Computed values

We ran r2SCAN meta-GGA on YBeC5 (space group Amm2, No. 38) and found that its volume is 10.2 Å³/atom.

When the (10-1) SeO2 surface (space group P2_1, No. 4) is calculated with r2SCAN+rVV10, the ionisation energy is 7.77 eV.

We ran r2SCAN meta-GGA on the (110) surface of BaBeSiSe4 (space group Ama2) and found that its surface energy per unit area is 0.29 J/m^2.

When ordered ZnSe0.25S0.75 (space group P-43m, No. 215) is calculated with an optimally tuned hybrid with spin-orbit coupling, the computed band gap is 3.45 eV.

We ran perturbation theory (r2SCAN) on Cu2SiTe3 (space group Pnma, No. 62) (temperature: 900, bands: hse06, carriers: holes, doping: 19) and found that its electronic dielectric constant supplied to AMSET is 12.8.

When Ni2Cr2Ge2O9 (space group P-3c1, No. 165) is calculated with r2SCAN+U, the volume is 9.6 Å³/atom.

We ran r2SCAN+U on Cs2CoSnO4 (space group I-4, No. 82) (remark: the magnetic order is undecided) and found that its net magnetic moment μ is 0.00 μ_B/atom.

When Cu4Au2Be2Te3 (space group P-4m2) is calculated with r2SCAN meta-GGA, the volume is 18.7 Å³/atom.

When Na2WO4 (space group Fd-3m) is calculated with r2SCAN+rVV10, the incompressibility is 65 GPa.

When ScW2B6 (space group R-3m, No. 166) is calculated with r2SCAN meta-GGA, the incompressibility is 281 GPa.

When CdAs2 (space group C222_1, No. 20) is calculated with HSE06 hybrid DFT, the computed direct band gap is 1.81 eV.

When half-Heusler LiMgP (space group F-43m, No. 216) is calculated with r2SCAN meta-GGA, the net magnetic moment μ is 0.00 μ_B/atom.

When Se8S (space group P2/c, No. 13) (temperature: 600, bands: hse06, carriers: holes, doping: 19) is calculated with AMSET without the carriers' screening of phonons (r2SCAN's bands fitted to HSE06's, with spin-orbit coupling), the p-type Seebeck coefficient S (10¹⁹ cm⁻³, 600 K, AMSET) is 381 μV K⁻¹.

When ZrNb2SnH6 (space group I4/mmm) is calculated with r2SCAN meta-GGA, the enthalpy of formation is -0.27 eV/atom.

When LiCu2Bi8Sb (space group P3m1) is calculated with r2SCAN+rVV10, the volume is 29.5 Å³/atom.

When the (10-14) ordered GeSe0.5S0.5 surface (space group R3m, No. 160) is calculated with r2SCAN+rVV10, the surface energy per unit area is 0.36 J/m^2.